Simulation summary

DFT (PBE) gives the (0001) titanium carbide surface in P6_3/mmc (17.2 Å thick) a density of states within about 0.2 eV of the Fermi level of 0.148 states/eV per atom. DFT (PBEsol) gives Ba2SrSi6 in P-3m1 a density of states within about 0.2 eV of the Fermi level of 0.307 states/eV per atom, a shear modulus (Hill average) of 38.33 GPa, a Young's modulus (Hill average) of 94.45 GPa, an elastic constant C11 of 128.4 GPa, an elastic constant C12 of 45.59 GPa and an elastic constant C13 of 33.64 GPa. PBE+D2 predicts that L12 Ni3Ga has a density of states within about 0.2 eV of the Fermi level of 0.929 states/eV per atom, a mean Fermi velocity of 2.355 10⁵ m/s, a spin polarisation near the Fermi level of -39.33 % and a largest spin moment on one atom of 0.261 μB. DFT (PBEsol) gives Ti4VN5 in Immm a density of states within about 0.2 eV of the Fermi level of 0.499 states/eV per atom. DFT (PBE) gives Hf2CO in R-3m a density of states within about 0.2 eV of the Fermi level of 0.261 states/eV per atom, a mean Fermi velocity of 6.839 10⁵ m/s, a shear modulus (Hill average) of 113.1 GPa, a Young's modulus (Hill average) of 286.6 GPa, an elastic constant C11 of 377.1 GPa and an elastic constant C12 of 137.4 GPa. AM05 predicts that the (010) CoFe surface in P2_1/m (11.8 Å thick) has a density of states within about 0.2 eV of the Fermi level of 0.998 states/eV per atom, a spin polarisation near the Fermi level of -67.45 % and a largest spin moment on one atom of 2.773 μB. DFT-LDA predicts that a sheet of TaWS4 in Cm (2 layers) has a density of states within about 0.2 eV of the Fermi level of 0.313 states/eV per atom. RPBE predicts that the (11-20) CoZnAsBr surface in R3m (3.5 Å thick) has a density of states within about 0.2 eV of the Fermi level of 0.597 states/eV per atom.